Simulation summary

Compound  Space group  Case  Method  net spin moment [μ_B/atom]
ordered MnClBr₀.₅I₀.₅  R3m  +1% uniaxial strain along [0001]  r2SCAN+rVV10  1.67
RhCo₃Ag₃Cu intermetallic  P-4m2  -2.25% biaxial strain in the (110) plane  TM  0.77